First-principles data

With RPBE, we obtain for an adsorbed Ag monomer at a type-B step (triangular microfacet) on Co(0001) (remark: the same calculation in r2SCAN+rVV10 missed its lab check on barriers) an E_d on the upper terrace (hop mechanism) of 0.034 eV, an edge-diffusion activation barrier at the lower step edge (hop mechanism) of 0.235 eV, a step-edge crossing barrier for a downward hop, referenced to the adatom at the upper edge of 0.389 eV, an ES barrier for descent by hopping, E_saddle(step) − E_saddle(terrace) of 0.351 eV, a step-down diffusion barrier via atomic exchange, relative to the upper-edge site of 0.726 eV and an ESB for descent by exchange (descent transition state relative to terrace transition state) of 0.688 eV.
With RPBE, we obtain for Cu/Cu(111), single adatom at an A-type step with alternating Cu and W edge atoms (remark: the same calculation in r2SCAN+rVV10 missed its lab check on barriers; the slab's magnetism may be an artefact; the added element's arrangement is assumed) an E_d on the upper terrace (hop mechanism) of 0.076 eV, an edge-diffusion activation barrier at the lower step edge (hop mechanism) of 0.412 eV, a step-edge crossing barrier for a downward hop, referenced to the adatom at the upper edge of 0.204 eV, an ES barrier for descent by hopping, E_saddle(step) − E_saddle(terrace) of -0.258 eV, a step-down diffusion barrier via atomic exchange, relative to the upper-edge site of 0.205 eV and an ESB for descent by exchange (descent transition state relative to terrace transition state) of -0.257 eV.